Cu3Au-type Zn₃Ti by DFT-PBEsol -> near-Fermi-level density of states (DOS, window half-width ≈ 0.2 eV) 0.769 states/eV per atom, average band velocity magnitude at EF 3.657 10⁵ m/s